Calculated properties

[transition-state theory on optB88-vdW//r²SCAN+rVV10 (no better than guessing on published processes)] pristine Mo(110) compared to a-SiO2 with a surface OH density of 4.1 per nm², initial uptake of HfCl4 after the inhibitor ethanol (100 Pa; a layer with a one-molecule gap in each cell wherever it stays), partial pressure of the precursor: 10 Pa (remark: r2SCAN+rVV10 missed its lab check on sticking probabilities; first steps on ideal surfaces, not a film's selectivity; one patch of a glass that a learned potential made; the limits are for a further step that takes 1 s or no time; the slab has a lower form; this approach missed its lab check on selectivity; uptake on Mo(110) is rough): lower limit of log10 of the uptake rate on Mo(110) over that on SiO2 (150 °C) = -13.3, lower limit of log10 of the uptake rate on Mo(110) over that on SiO2 (250 °C) = -14.0, lower limit of log10 of the uptake rate on Mo(110) over that on SiO2 (350 °C) = -14.4, upper limit of log10 of the uptake rate on Mo(110) over that on SiO2 (150 °C) = -7.0, upper limit of log10 of the uptake rate on Mo(110) over that on SiO2 (250 °C) = -6.4, upper limit of log10 of the uptake rate on Mo(110) over that on SiO2 (350 °C) = -5.9